Computed values

Within SevenNet-l3i5 (machine-learned potential), intermetallic IrPt2Cu3 in Pmmm (remark: without LO-TO splitting) is found to have a highest-frequency Γ mode without LO–TO splitting of 223 cm^-1.